Computed values

At the r²SCAN+rVV10 level, CrGeSe₃ (R-3, no. 148) shows a 3d orbital population per Cr atom (occupied states) of 4.7, a Cr 3d-band center vs. VBM (occupied states) of -1.84 eV, a 4s orbital population per Ge atom (occupied states) of 1.3, a Ge 4s-band center vs. VBM (occupied states) of -9.12 eV, a 4p orbital population per Ge atom (occupied states) of 2.4 and a 4p orbital population per Se atom (occupied states) of 4.4.

According to r²SCAN+rVV10, C₁₅H₁₆O₂S (P-1, no. 2) has a 2p orbital population per C atom (occupied states) of 2.8, a C 2p-band center vs. VBM (occupied states) of -5.12 eV, a 1s orbital population per H atom (occupied states) of 0.7, a H 1s-band center vs. VBM (occupied states) of -5.65 eV, a 2p orbital population per O atom (occupied states) of 4.6 and an O 2p-band center vs. VBM (occupied states) of -4.98 eV.

At the r²SCAN+U+rVV10 level, MgCrSnCl6 (Cc) shows a 3d orbital population per Cr atom (occupied states) of 4.6, a Cr 3d-band center vs. VBM (occupied states) of -2.00 eV, a 5s orbital population per Sn atom (occupied states) of 1.9, a Sn 5s-band center vs. VBM (occupied states) of -5.60 eV, a 5p orbital population per Sn atom (occupied states) of 1.3 and a 3p orbital population per Cl atom (occupied states) of 5.6.

According to r²SCAN+rVV10, C₂₀H₂₄Br₂N₈O₆S₂ (P-1, no. 2) has a 2p orbital population per C atom (occupied states) of 2.7, a C 2p-band center vs. VBM (occupied states) of -5.01 eV, a 1s orbital population per H atom (occupied states) of 0.6, a H 1s-band center vs. VBM (occupied states) of -6.95 eV, a 2p orbital population per O atom (occupied states) of 4.9 and an O 2p-band center vs. VBM (occupied states) of -3.54 eV.

According to r2SCAN, Mo2Ni6Cu (P42/mnm) has a 4d orbital population per Mo atom (occupied states) of 5.4, a normalized first moment of the occupied Mo 4d projected density of states about EF of -3.35 eV, a 3d orbital population per Ni atom (occupied states) of 8.8, a normalized first moment of the occupied Ni 3d projected density of states about EF of -2.22 eV, a 3d orbital population per Cu atom (occupied states) of 9.7 and a normalized first moment of the occupied Cu 3d projected density of states about EF of -3.48 eV.

At the r2SCAN level, TaPt₅ intermetallic (Cmmm, no. 65) shows a 5d orbital population per Ta atom (occupied states) of 3.7, a normalized first moment of the occupied Ta 5d projected density of states about EF of -4.20 eV, a 5d orbital population per Pt atom (occupied states) of 8.9 and a normalized first moment of the occupied Pt 5d projected density of states about EF of -3.77 eV.

At the r2SCAN level, the lanthanum magnesium platinum boride La₂MgPt₆B (R-3m, no. 166) shows a 2p orbital population per B atom (occupied states) of 2.7 and a normalized first moment of the occupied B 2p projected density of states about EF of -5.34 eV.

According to r2SCAN, the lanthanum manganese nitride LaMnN₂ (P1, no. 1) has a 2p orbital population per N atom (occupied states) of 4.1 and a N 2p-band center vs. VBM (occupied states) of -3.79 eV.

At the r²SCAN+rVV10 level, the sodium zinc indium chloride NaZnInCl₄ (P2₁/m, no. 11) shows a 3d orbital population per Zn atom (occupied states) of 10, a Zn 3d-band center vs. VBM (occupied states) of -5.96 eV, a 5s orbital population per In atom (occupied states) of 1.9, an In 5s-band center vs. VBM (occupied states) of -1.76 eV, a 5p orbital population per In atom (occupied states) of 0.7 and a 3p orbital population per Cl atom (occupied states) of 5.6.

At the r2SCAN level, MgZr₄Ag intermetallic (P4/mmm, no. 123) shows a 4d orbital population per Zr atom (occupied states) of 3.2, a normalized first moment of the occupied Zr 4d projected density of states about EF of -1.50 eV, a 4d orbital population per Ag atom (occupied states) of 9.7 and a normalized first moment of the occupied Ag 4d projected density of states about EF of -5.45 eV.

According to r2SCAN, NiRh₄ZnAl₂ intermetallic (P4/mmm, no. 123) has a 3d orbital population per Ni atom (occupied states) of 8.6, a normalized first moment of the occupied Ni 3d projected density of states about EF of -2.54 eV, a 4d orbital population per Rh atom (occupied states) of 8.5, a normalized first moment of the occupied Rh 4d projected density of states about EF of -2.75 eV, a 3d orbital population per Zn atom (occupied states) of 10 and a normalized first moment of the occupied Zn 3d projected density of states about EF of -7.19 eV.

At the r²SCAN+U level, the lithium manganese chromium oxide LiMn₂Cr₃O₈ (R3m, no. 160) shows a 3d orbital population per Mn atom (occupied states) of 5.0, a Mn 3d-band center vs. VBM (occupied states) of -3.49 eV, a 3d orbital population per Cr atom (occupied states) of 4.1, a Cr 3d-band center vs. VBM (occupied states) of -2.28 eV, a 2p orbital population per O atom (occupied states) of 5.0 and an O 2p-band center vs. VBM (occupied states) of -3.84 eV.

According to r2SCAN, La₂Au₇Al₃ intermetallic (P2/m, no. 10) has a 3p orbital population per Al atom (occupied states) of 2.5 and a normalized first moment of the occupied Al 3p projected density of states about EF of -3.63 eV.

At the r2SCAN level, Mn3Sn2Ge (P6/mmm) shows a 3d orbital population per Mn atom (occupied states) of 5.8, a normalized first moment of the occupied Mn 3d projected density of states about EF of -2.19 eV, a 5s orbital population per Sn atom (occupied states) of 1.4, a normalized first moment of the occupied Sn 5s projected density of states about EF of -7.96 eV, a 5p orbital population per Sn atom (occupied states) of 2.9 and a normalized first moment of the occupied Sn 5p projected density of states about EF of -3.52 eV.

At the r2SCAN level, MnSbS₂ (R-3m, no. 166) shows a 3p orbital population per S atom (occupied states) of 4.7 and a normalized first moment of the occupied S 3p projected density of states about EF of -3.76 eV.

At the r2SCAN level, MgS (Pmmn) shows a 3p orbital population per S atom (occupied states) of 5.5 and a S 3p-band center vs. VBM (occupied states) of -1.24 eV.

According to r²SCAN+rVV10, NOClF₄ (I4cm, no. 108) has a 2p orbital population per F atom (occupied states) of 5.4 and a F 2p-band center vs. VBM (occupied states) of -2.61 eV.

According to r²SCAN+rVV10, indium monofluoride (Aem2, no. 39) has a 5s orbital population per In atom (occupied states) of 1.5, an In 5s-band center vs. VBM (occupied states) of -2.59 eV, a 5p orbital population per In atom (occupied states) of 0.8, an In 5p-band center vs. VBM (occupied states) of -3.80 eV, a 2p orbital population per F atom (occupied states) of 5.6 and a F 2p-band center vs. VBM (occupied states) of -5.21 eV.

According to r²SCAN+U, Li₄Fe₂Cr₃Ti₃O₁₆ (P1, no. 1) has a 2p orbital population per O atom (occupied states) of 5.0 and an O 2p-band center vs. VBM (occupied states) of -3.33 eV.

According to r²SCAN+rVV10, C₉H₆AuClN₃PS₃ (P-1, no. 2) has a 2p orbital population per N atom (occupied states) of 3.5, a N 2p-band center vs. VBM (occupied states) of -3.38 eV, a 1s orbital population per H atom (occupied states) of 0.7, a H 1s-band center vs. VBM (occupied states) of -6.22 eV, a 3p orbital population per S atom (occupied states) of 3.7 and a S 3p-band center vs. VBM (occupied states) of -3.32 eV.

At the r²SCAN+rVV10 level, the barium cadmium chloride BaCdCl₄ (P4/nbm, no. 125) shows a 5p orbital population per Ba atom (occupied states) of 6.0, a Ba 5p-band center vs. VBM (occupied states) of -10.24 eV, a 4d orbital population per Cd atom (occupied states) of 10, a Cd 4d-band center vs. VBM (occupied states) of -6.30 eV, a 3p orbital population per Cl atom (occupied states) of 5.7 and a Cl 3p-band center vs. VBM (occupied states) of -1.02 eV.

At the r²SCAN+rVV10 level, ZrSeSI₂ (P-1, no. 2) shows a 4d orbital population per Zr atom (occupied states) of 2.8, a 4p orbital population per Se atom (occupied states) of 4.1, a Se 4p-band center vs. VBM (occupied states) of -2.78 eV, a 3p orbital population per S atom (occupied states) of 4.3, a S 3p-band center vs. VBM (occupied states) of -3.40 eV and a 5p orbital population per I atom (occupied states) of 5.3.

According to r2SCAN, gallium niobate (I4₁md, no. 109) has a 2p orbital population per O atom (occupied states) of 4.9 and an O 2p-band center vs. VBM (occupied states) of -2.66 eV.

According to r2SCAN, HfZrTiNi2Pd2As4 (Pm) has a 4p orbital population per As atom (occupied states) of 3.8 and a normalized first moment of the occupied As 4p projected density of states about EF of -4.29 eV.